First-principles data

orthorhombic RhSi (rhodium silicide) (Pnma), off-center Cl on the Rh site; RPBE + defect scattering theory (remark: not checked against measurements; only the initial slope, as a whole at.% may add far less; may not be converged with the cell's size; may depend on the cell's size); orientationally averaged specific residual resistivity (dilute limit) 246 μΩ cm per at.%
non-crystalline In–Ga–Zn oxide with [In]:[Ga]:[Zn] = 2:1:1, O atom (bonded to 3 In at 2.05 to 2.11 Å), defect-free, quenched sample 3; r2SCAN with semicore states (remark: such values missed their lab check; a learned potential made the glass); C_Q (e²qQ/h) of ¹⁷O 5.30 MHz
low-density amorphous InGaZnO4 (5.53 g/cm³), Ga atom (bonded to 5 O; 3.72 Å from the defect) at an O vacancy (charge 0; the missing O was bonded to 1 In and 2 Ga; nearest metals Ga at 1.6 Å, In at 1.7 Å, Ga at 2.5 Å, Zn at 3.0 Å and Ga at 3.5 Å); LAK on r2SCAN geometries (remark: such values missed their lab check; a learned potential made the glass); gallium-71 quadrupolar coupling C_Q -19.0 MHz
isolated neutral Sb–Ba atom pair, lowest electronic state found, head-on collision, by centre-of-mass energy; scalar-relativistic PBE0 (remark: not checked against measurements); turning-point distance for a collision energy of 1000 eV 0.746 Å; turning-point distance for a collision energy of 3000 eV 0.536 Å
clean Ru(0001), surface Ru atom (bonded to H and 9 Ru, and to C of the adsorbate; 0.1 Å above the adsorbate-free surface's top heavy atom; one of 3 alike) beside reacted Ru(EtCp)2 (split into C14H16Ru (on Ru) and 2 × H (on Ru)), coverage 0.99 per nm²; r2SCAN on r2SCAN+rVV10 geometries (remark: other products may be lower); Bader charge on Ru in the ground state 0.16 e; Bader charge of Ru with the core hole (hole charge included) -0.16 e; range of initial-state Ru 3d5/2 core-level shifts among like atoms (max − min) 0.08 eV
SrTiO3(001) (tetragonal phase, SrO termination, no adsorbates), etch step HBr(g) → Br (on 2 Sr) + H (on 1 O) (HBr splitting its H-Br bond, starting over Sr and O), 1.21 nm² cell; r2SCAN+rVV10 (remark: not checked against measurements); reaction energy from the separated reactants to the product -2.87 eV
Mo3Al (Pm-3n), Mo on Al's site; PBEsol + dilute-defect thermodynamics (remark: not checked against measurements); Arrhenius formation energy at 300 °C at exact stoichiometry 1.35 eV; apparent activation energy of defect formation at 300 °C for a 0.2 at.% Al excess 2.70 eV; apparent activation energy of defect formation at 300 °C for a 0.2 at.% Mo excess 0.00 eV
bcc Mo(110) / 7.1 Cl atoms per nm² / bcc W(110) junction, listed from the bottom up, strained by up to 0.3%, close-packed rows parallel; r²SCAN (remark: this method missed its lab check; an idealized interface; a lower structure may exist); work of separation at the weakest cut 1.43 J m⁻²
bare Cu(111), F atom (bonded to Mo; F-Mo 1.83 Å; one of 2 alike) of intact adsorbed MoF6, coverage 1.14 per nm²; r2SCAN on r2SCAN+rVV10 geometries (remark: a charge-transfer final state, so the main line may lie higher); Bader charge of F with the core hole (hole charge included) 0.03 e; extra electrons in the adsorbate's Bader volumes with the core hole relative to the ground state (overestimate of charge transfer) 0.88
non-crystalline In–Ga–Zn oxide with [In]:[Ga]:[Zn] = 3:1:2, O atom (bonded to 1 In, 1 Ga and 2 Zn; 2.61 Å from the defect) at interstitial H (charge -1; as a hydroxyl; nearest metals Zn at 2.5 Å, Ga at 2.6 Å, Zn at 2.6 Å, Zn at 2.6 Å and In at 2.7 Å); r²SCAN (remark: such values missed their lab check; a learned potential made the glass; it may ionize in a larger cell; metals trap two of the electrons, and in HSE06 such forms are almost never as stable as charge +1; includes a lasting rearrangement of the glass); C_Q (e²qQ/h) of ¹⁷O 2.71 MHz; electric-field-gradient (EFG) asymmetry η 0.27
NMe3 adsorbed on amorphous Al2O3 with 7.2 OH per nm², coverage 0.90 per nm², intact; r2SCAN+rVV10 (remark: one small patch, and a learned potential made the glass; the surface is metastable, as it has a lower form); adsorption-induced deformation energy of the surface 0.77 eV; adsorbate distortion energy 0.08 eV; ΔE_int of the deformed adsorbate and slab -2.26 eV; non-local van der Waals contribution to the adsorption energy -0.36 eV
diamond cubic silicon (Fd-3m), Ta_i, charge +1, spin 1, about C3v symmetry, nucleus: Si with 4 Si at 2.33 to 2.36 Å, 4.82 Å from the atom with the most spin, mean of 3 alike; HSE (remark: the ground state is unsure; sensitive to the k-mesh); Voronoi spin population of the atom 0.025 electrons; s contribution to the site's PAW-sphere spin magnetisation 0.004 electrons; net p-electron spin within the atom's projector augmented-wave sphere 0.008 electrons; integrated d spin density inside the atomic PAW sphere 0.002 electrons
Co in the Σ = 5 (210) symmetric tilt boundary of fcc Ir, tilt axis [001], substituting for Ir, 1.21 solute atoms per nm²; PBEsol + Landauer transport (remark: the same calculation in r2SCAN missed its lab check on pure metals' clean boundaries; what a magnetic solute adds depends strongly on the functional; may not be converged); spin-up specific resistance 1.00 fΩ m²; spin-down areal resistance 0.942 fΩ m²
gaseous Co(CO)2(NO)(NH3)⁻, doublet, anion of: amminedicarbonyl(nitrosyl)cobalt; ωB97X-D3(BJ) (remark: the ion is at best metastable); Hirshfeld spin population on the nitrosyl ligand 1.49; spin population on the ammine ligand from Hirshfeld analysis 0.03
gas-phase reaction Mo(OEt)4 → Mo(OH)(OEt)3 + C2H4; PBE0-D3(BJ) (remark: not checked against measurements; a ground state's spin is unsure); ΔH_rxn at 298 K 77.9 kJ mol⁻¹; entropy of reaction at 298 K and 1 bar 178 J/(mol K)
non-crystalline In–Ga–Zn oxide with [In]:[Ga]:[Zn] = 2:2:1, O atom (bonded to 1 In, 1 Ga and 1 Zn; 3.54 Å from the defect) at interstitial H (charge +1; as a hydroxyl; nearest metals Zn at 2.4 Å, In at 2.6 Å, In at 2.7 Å, Zn at 2.8 Å and Ga at 2.9 Å); r²SCAN (remark: not checked against measurements; a learned potential made the glass; without the cell's charged background, about 0.2 eV higher per unit of positive charge; with the core hole its sign may differ); initial-state contribution to the O 1s binding energy shift from the average over O atoms in the defect-free film 0.20 eV; initial-state oxygen 1s core-electron binding energy minus that of the same atom without the defect -0.12 eV